First-principles data

Crystal	Space group	System	Method	Remark	Surface energy σ [J m⁻²]
MnFeNi2	I-4m2	(100) surface, 3.6 Å film	PBE	-	1.94
chalcopyrite AgGaS2	I-42d	(110) surface, 4.1 Å film	PBE+D3(BJ)	doubtful: it includes the strain energy of another functional's geometry	0.50